DFT results

1. Sr3Se2S in Cc, monoclinic: r2SCAN+rVV10 lattice thermal conductivity in its best direction at 300 K by the Boltzmann equation in r2SCAN 2.55 W/(m K)